Relaxed structures from a DFT study of the reaction MoCp(CO)2(NO)* → MoCp(CO)2* + NO* on Mo(110) precovered with 9.1 NH per nm²

They can include metastable forms and reference structures, such as a clean host or a free molecule. Learned potentials proposed many of the starting structures, and made any amorphous part.

A slab (H16Mo100N16), relaxed in rev-vdW-DF2 with the first 50 atoms held:
132
Lattice="13.6343 0 0 -4.5448 12.8545 0 0 0 25" pbc="T T F"
Mo 0 0 6
Mo 2.727 0 6
Mo 5.454 0 6
Mo 8.181 0 6
Mo 10.907 0 6
Mo -0.909 2.571 6
Mo 1.818 2.571 6
Mo 4.545 2.571 6
Mo 7.272 2.571 6
Mo 9.998 2.571 6
Mo -1.818 5.142 6
Mo 0.909 5.142 6
Mo 3.636 5.142 6
Mo 6.363 5.142 6
Mo 9.089 5.142 6
Mo -2.727 7.713 6
Mo 0 7.713 6
Mo 2.727 7.713 6
Mo 5.454 7.713 6
Mo 8.181 7.713 6
Mo -3.636 10.284 6
Mo -0.909 10.284 6
Mo 1.818 10.284 6
Mo 4.545 10.284 6
Mo 7.272 10.284 6
Mo 0.909 1.286 8.226
Mo 3.636 1.286 8.226
Mo 6.363 1.286 8.226
Mo 9.089 1.286 8.226
Mo 11.816 1.286 8.226
Mo 0 3.856 8.226
Mo 2.727 3.856 8.226
Mo 5.454 3.856 8.226
Mo 8.181 3.856 8.226
Mo 10.907 3.856 8.226
Mo -0.909 6.427 8.226
Mo 1.818 6.427 8.226
Mo 4.545 6.427 8.226
Mo 7.272 6.427 8.226
Mo 9.999 6.427 8.226
Mo -1.818 8.998 8.226
Mo 0.909 8.998 8.226
Mo 3.636 8.998 8.226
Mo 6.363 8.998 8.226
Mo 9.089 8.998 8.226
Mo -2.727 11.569 8.226
Mo 0 11.569 8.226
Mo 2.727 11.569 8.226
Mo 5.454 11.569 8.226
Mo 8.181 11.569 8.226
Mo 6.455 5.154 10.441
Mo -2.682 7.731 10.437
Mo 0.041 7.711 10.446
Mo 2.747 7.718 10.435
Mo 1.792 10.248 10.448
Mo -0.929 10.278 10.421
Mo 4.513 10.28 10.441
Mo 9.989 10.284 10.442
Mo -1.907 12.847 10.444
Mo 0.824 12.834 10.432
Mo 4.544 2.55 10.471
Mo 7.281 2.548 10.466
Mo -0.897 2.563 10.468
Mo 1.818 2.566 10.452
Mo 10.012 2.566 10.456
Mo 0.99 5.147 10.459
Mo -1.73 5.16 10.47
Mo 3.716 5.166 10.459
Mo 9.173 5.161 10.46
Mo 5.478 7.736 10.457
Mo 8.226 7.731 10.451
Mo 7.243 10.278 10.468
Mo 3.561 12.82 10.462
Mo 6.278 12.841 10.459
Mo 9.002 12.836 10.47
Mo -1.86 8.956 12.582
Mo 0.819 9.035 12.619
Mo 6.344 8.994 12.614
Mo -2.717 11.5 12.629
Mo -0.083 11.579 12.582
Mo 2.531 11.643 12.634
Mo 0.586 1.204 12.706
Mo 8.707 1.239 12.692
Mo 11.434 1.197 12.707
Mo 3.305 1.267 12.68
Mo 5.975 1.288 12.679
Mo 11.345 3.843 12.703
Mo 0.432 3.872 12.707
Mo 3.138 3.901 12.689
Mo 5.89 3.918 12.692
Mo 8.607 3.872 12.693
Mo -0.849 6.393 12.729
Mo 4.634 6.38 12.682
Mo 10.102 6.36 12.724
Mo 9.115 8.911 12.651
Mo 3.601 9 12.697
Mo 8.16 11.57 12.707
Mo 7.364 6.432 12.769
Mo 1.884 6.469 12.771
Mo 5.34 11.532 12.793
N 1.863 2.55 13.747
N 4.572 2.598 13.744
N 7.282 2.574 13.742
N -0.871 2.515 13.754
N 10.029 2.532 13.756
N 0.503 5.517 14.008
N 3.256 5.527 13.976
N 5.958 5.533 14.003
N 8.727 5.487 14.005
N 11.432 5.478 14.006
N 2.138 8.214 13.966
N 7.681 8.187 13.958
N 5.021 9.805 13.982
N -4.008 12.377 13.973
N 6.799 12.403 14.014
N 3.886 12.463 13.986
H -0.882 2.521 14.785
H 10.026 2.526 14.787
H 1.875 2.56 14.778
H 4.56 2.598 14.774
H 7.252 2.58 14.773
H 0.502 5.521 15.036
H 3.359 5.511 14.997
H 5.934 5.512 15.03
H 8.809 5.491 15.028
H 11.464 5.478 15.032
H 2.115 8.207 14.992
H 7.701 8.173 14.984
H 5.03 9.804 15.008
H -4.029 12.319 14.997
H 3.789 12.434 15.008
H 6.824 12.405 15.041
